α-cristobalite SiO2(101) surface with 4.9 single silanol groups per nm², band of the O-H stretch of weakly hydrogen-bonded OH bonded to Si (2 modes per cell) at the reacting site after the step O-MoCl4* + SiH4 → O-MoHCl3* + SiH3Cl (earlier: MoCl5 binds at O-H and loses Cl as HCl), computational cell 1.6 nm² in area by r²SCAN+rVV10 (remark: such values missed their lab check in r2SCAN+rVV10; noisy force constants; the product may have lower forms; rough for a hydrogen-bonded group) → Morse estimate of the anharmonic vibrational wave number 3539 1/cm
hydroxylated α-Al2O3(0001) (15.3 bridging OH/nm²), band of the O-H stretch of hydrogen-bonded OH bonded to two Al (the 4th highest in wavenumber of 4 such; one mode per cell) at the reacting site after the step O-H* + (O)2HfCl2* → (O)3HfCl* + HCl (earlier: HfCl4 binds at O-H and loses Cl as HCl, then the grafted group loses Cl as HCl to another O-H), computational cell 1.4 nm² in area by r²SCAN+rVV10 (remark: such values missed their lab check in r2SCAN+rVV10; the product may have lower forms; rough for a hydrogen-bonded group) → Morse estimate of the anharmonic vibrational wave number 3440 1/cm